{"compound": "rutile GeO2 (P42/mnm) doped with Ti on 4.17% of the Ge sites (1.5×10²¹ cm⁻³)", "system": "regularly spaced neutral dopants, constrained to the pristine r2SCAN cell, no SO coupling", "method": "HSE06 on r²SCAN geometries", "remark": "not checked against measurements", "mean energy of the lowest Ti d level in the conduction band (above the valence band edge) [eV]": 4.11, "bottom of the lowest Ti d level in the conduction band (above the valence band edge) [eV]": 4.10, "top of the lowest Ti d level in the conduction band (above the valence band edge) [eV]": 4.11, "filling of the lowest Ti d level in the conduction band [%]": 0.0, "share on Ti of the lowest Ti d level in the conduction band [%]": 84}